Calculated properties

Crystal  Symmetry  Case  Functional  Result
Rb2MgCdAs2  P-4m2  on the lattice of K2MgCdAs2  BEEF-vdW  calculated smallest direct gap 0.718 eV
Ti3ZnGa3Ge2  P-62m  on the lattice of Sc3ZnGa3Ge2  hybrid DFT (HSE06)  density of states within about 0.2 eV of the Fermi level 0.486 states/eV per atom
hexagonal Mn<sub>3</sub>Ge  -  -2.25% uniaxial strain along [0001]  hybrid DFT (HSE06)  volume 16.3 Å³ per atom
ordered Cd<sub>0.4</sub>Hg<sub>0.6</sub>Te  I-4m2  -  HLE16  calculated smallest direct gap 0.418 eV
B19 VPt  Pmma  -1.6% uniaxial strain along [010]  r2SCAN+SOC  density of states within about 0.2 eV of the Fermi level 0.952 states/eV per atom; mean Fermi velocity 3.170 10⁵ m/s; energy relative to the unstrained cell 5.905 meV/atom; uniaxial stress, positive in tension -8.586 GPa
MnIrCoGe  F-43m  at 9 GPa  WC  magnetic moment 1.25 μB per atom
ordered Mg<sub>0.25</sub>Cd<sub>0.75</sub>Se<sub>0.25</sub>Te<sub>0.75</sub>  Pmm2  -1% uniaxial strain along [010]  PET-MAD-S 1.6 (machine-learned potential)  energy relative to the unstrained cell 0.405 meV/atom; uniaxial stress, positive in tension -0.399 GPa
Sr<sub>2</sub>Au<sub>2</sub>InAg  P1  -  AM05  calculated band gap 0.00 eV